DFT results

When the (101̄) surface plane of niobium oxide phosphate (NbPO₅) [C2/c] is calculated with r²SCAN, the surface energy is 0.22 J/m2.
When the (021) surface of CdSeO4 [Cmcm] is calculated with r2SCAN+rVV10, the surface energy is 0.60 J/m2.
We ran r²SCAN on the (201) TiCu₂Au surface [Pmmn] and found that its surface energy is 1.59 J/m2.
We ran r²SCAN on the (101) surface of Ti2V3N5 [C2/m] and found that its surface energy is 1.42 J/m2.
When the (101̄0) InMo₃S₃ surface [P6₃/m] is calculated with r2SCAN+rVV10, the surface energy is 0.29 J/m2.
When the (112) Cs₄AgSb₂Cl₁₂ surface [P4/mmm] is calculated with r²SCAN, the surface energy is 0.16 J/m2.
When the (010) MgAuAs surface [Pnma] is calculated with r2SCAN+rVV10, the surface energy is 0.44 J/m2.
We ran r²SCAN on the (100) surface of LiMgNi2Ti8N12 [C2/m] and found that its surface energy is 1.13 J/m2.
When the (221) surface plane of barium cobaltite (BaCoO₃) [Pm3̄m] is calculated with r²SCAN (remark: perhaps lowered by a distortion), the surface energy is 0.61 J/m2.
We ran GGA-PBEsol on the (310) κ-Fe₃AlC surface [Pm3̄m] and found that its surface energy is 2.75 J/m2.
We ran r²SCAN on the (100) surface of Sc2ZrO [Cmmm] and found that its surface energy is 1.30 J/m2.
We ran r²SCAN on the (301) surface of Ti2TcO6 [Imm2] and found that its surface energy is 0.87 J/m2.
When the (100) surface of SnTa2O6 [C2/c] is calculated with r²SCAN, the surface energy is 0.47 J/m2.
We ran r2SCAN+rVV10 on the (101) surface plane of arsenic pentachloride (AsCl₅) [P4/nmm] (remark: perhaps lowered by a distortion) and found that its surface energy is 0.12 J/m2.
We ran r²SCAN on the (21̄1̄6) MnCr₂VTe₆ surface [R3̄] and found that its surface energy is 0.39 J/m2.
We ran r²SCAN on the (106) surface of Sr2MgMn2P2O2 [I-4m2] and found that its surface energy is 1.15 J/m2.
When the (210) surface plane of nickel ditelluride (NiTe₂) [Pnnm] (no spin) is calculated with r2SCAN+rVV10, the surface energy is 0.41 J/m2.
We ran r²SCAN on the (112) Mn₄IrPd₃ surface [P4mm] and found that its surface energy is 1.70 J/m2.
We ran r²SCAN on the (111) surface of Sr2ErRuO6 [P21/c] and found that its surface energy is 1.32 J/m2.
When the (011̄5) Zr₈CoNi₅Pd₃Pb₈ surface [R3m] is calculated with GGA-PBEsol, the surface energy is 1.80 J/m2.
We ran r²SCAN on the (001) MnRu₃ surface [Pmmn] and found that its surface energy is 2.63 J/m2.
When the (100) surface plane of niobium sesquioxide (Nb₂O₃) [C2/c] is calculated with r²SCAN, the surface energy is 1.45 J/m2.
We ran r²SCAN on the (111) Mn₂MoF₇ surface [C222₁] (remark: may be polar) and found that its surface energy is 0.65 J/m2.
When the (105) surface of BaFe2As2 [I4/mmm] is calculated with r²SCAN, the surface energy is 0.75 J/m2.
When the (112̄1) HfMnGe surface [P6̄2m] is calculated with r²SCAN, the surface energy is 1.79 J/m2.
When the (101) Mn₁₁Pd₂₁ surface [P4/mmm] is calculated with r²SCAN, the surface energy is 1.73 J/m2.
We ran r²SCAN on the (103) NiTi₃N₄ surface [P2₁/m] and found that its surface energy is 1.36 J/m2.
We ran r²SCAN on the (111) surface plane of diruthenium phosphide (Ru₂P) [Fm3̄m] and found that its surface energy is 1.89 J/m2.
When the (0001) MnIr₃Ga₂ surface [P3̄m1] is calculated with r²SCAN, the surface energy is 2.06 J/m2.
When the (100) surface of Ag2TaSbO6 [C2/c] is calculated with r²SCAN, the surface energy is 0.67 J/m2.
We ran r²SCAN on the (103) Ti₄Mn₂InAl surface [P4̄m2] and found that its surface energy is 2.00 J/m2.
We ran r²SCAN on the (202̄3) C14 Laves phase TaFe₂ surface and found that its surface energy is 3.00 J/m2.